Calculated properties

| Formula | Space group | System | Functional | Remark | Result |
|---|---|---|---|---|---|
| GeSc2Te4 | - | substitutional Ga on the Ge site (Ga_Ge) in a sheet, 1 in 4 | DFT-LDA | doubtful | total spin moment ms of the cell 0.000 μ_B; highest spin moment of any atom 0.000 μ_B |
| TaAg2SbO6 | R-3, #148 | - | PBE0 | - | calculated energy gap 4.05 eV |
| A15 niobium-tin | Pm-3n, #223 | substitutional Pb on the Sn site (Pb_Sn), 1 in 8 | DFT-LDA | doubtful: it includes the strain energy of another functional's geometry | substitution energy E_sub 1.10 eV |
| Sc2AsPO8 | I-4m2, #119 | - | BLYP | - | calculated max. energy gap near EF 4.250 eV; calculated electronic gap between occupied and empty levels 4.250 eV |
| ScTiN2 | Pmmn | (010) surface, 8.8 Å film | DFT-LDA | - | density of states N(E) averaged over approximately EF ± 0.2 eV 0.196 states/eV per atom |
| ordered Hf0.25Ti0.75N | Cmmm, #65 | - | r²SCAN | - | density of states N(E) averaged over approximately EF ± 0.4 eV 0.389 states/eV per atom |
| LiAgBe2P2 | P4mm | - | r2SCAN+D3(BJ) | - | calculated energy gap 0.38 eV |
| ordered Zr0.5Ti0.5Te2 | - | freestanding sheet | r2SCAN+SOC | doubtful: it includes the strain energy of another functional's geometry | ΔEf -0.90 eV atom⁻¹ |